[r²SCAN+SOC] HfRhGe in P-62m, (10-10) surface, 5.7 Å film (remark: doubtful: it includes the strain energy of another functional's geometry): surface energy per unit area = 2.4 J/m²
[SOGGA] MoAl in P4/nmm, (100) surface, 4.8 Å film: surface energy per unit area = 3.0 J/m²